Computed values

r2SCAN+rVV10 predicts that the (101̄) Ba₂GeTe₂S₂ surface (No. 11) has an ionization energy of 4.3 eV.